Computed values

amorphous In-Ga oxide (In:Ga = 1:2), H atom (neighbours Ga at 1.54 Å (which has 3 O), Ga at 2.08 Å (4 O); nearest O at 2.28 and 2.47 Å) at an O vacancy with one H 3.7 Å away (charge 0; as H on metal; the missing O was bonded to 3 Ga; the metals nearest to the vacant site are Ga at 1.7 Å, In at 2.2 Å, In at 2.3 Å, In at 3.0 Å and Ga at 3.4 Å) / HSE06 on r2SCAN geometries (remark: not checked against measurements; a learned potential made the glass; this form is never the stable one in HSE06) / ¹H isotropic hyperfine parameter a: 8.7 MHz / ¹H hyperfine coupling tensor principal component (smallest in magnitude): 7.0 MHz / ¹H hyperfine coupling tensor principal component (intermediate in magnitude): 7.8 MHz / ¹H hyperfine interaction along the principal axis of strongest coupling: 11.1 MHz